Formula; Symmetry; Method; Result
TiCo4Ga3; I4/mmm, tetragonal; r²SCAN; "plasma frequency 3.82 eV; rms Fermi velocity 4.88 ×10⁵ m/s; resistivity times mean free path 16.8 ×10⁻¹⁶ Ω m²; lowest plasma frequency 0.92 eV; highest plasma frequency 4.64 eV; resistivity times mean free path along best axis 11.5 ×10⁻¹⁶ Ω m²"
TiNiAs; P-62m, hexagonal; r²SCAN; "plasma frequency 0.63 eV; rms Fermi velocity 1.57 ×10⁵ m/s; resistivity times mean free path 235 ×10⁻¹⁶ Ω m²; lowest plasma frequency 0.61 eV; highest plasma frequency 0.67 eV; resistivity times mean free path along best axis 234 ×10⁻¹⁶ Ω m²"
Fe3Co3Ge2; Pmmm, orthorhombic; r²SCAN; "plasma frequency 4.34 eV; rms Fermi velocity 5.34 ×10⁵ m/s; resistivity times mean free path 15.7 ×10⁻¹⁶ Ω m²; lowest plasma frequency 3.90 eV; highest plasma frequency 4.59 eV; resistivity times mean free path along best axis 14.0 ×10⁻¹⁶ Ω m²"
Sc4Pd2Ag; R-3m, rhombohedral; r²SCAN; "plasma frequency 3.49 eV; rms Fermi velocity 3.56 ×10⁵ m/s; resistivity times mean free path 15.1 ×10⁻¹⁶ Ω m²; lowest plasma frequency 3.40 eV; highest plasma frequency 3.68 eV; resistivity times mean free path along best axis 13.3 ×10⁻¹⁶ Ω m²"
YNi4Ga6; P-6m2; r²SCAN; "plasma frequency 4.78 eV; rms Fermi velocity 5.28 ×10⁵ m/s; resistivity times mean free path 12.7 ×10⁻¹⁶ Ω m²; lowest plasma frequency 4.03 eV; highest plasma frequency 6.02 eV; resistivity times mean free path along best axis 8.30 ×10⁻¹⁶ Ω m²"
KCuMnS3; P2_1/m, monoclinic; r²SCAN; "plasma frequency 1.47 eV; rms Fermi velocity 2.56 ×10⁵ m/s; resistivity times mean free path 63.8 ×10⁻¹⁶ Ω m²; lowest plasma frequency 0.23 eV; highest plasma frequency 2.50 eV; resistivity times mean free path along best axis 22.3 ×10⁻¹⁶ Ω m²"
Ta2NbIr; Fm-3m, cubic; r²SCAN; "plasma frequency 3.30 eV; rms Fermi velocity 5.20 ×10⁵ m/s; resistivity times mean free path 25.2 ×10⁻¹⁶ Ω m²"
MgGa5; C2/m; r²SCAN; "plasma frequency 9.45 eV; rms Fermi velocity 13.6 ×10⁵ m/s; resistivity times mean free path 7.79 ×10⁻¹⁶ Ω m²; lowest plasma frequency 9.10 eV; highest plasma frequency 10.11 eV; resistivity times mean free path along best axis 7.03 ×10⁻¹⁶ Ω m²"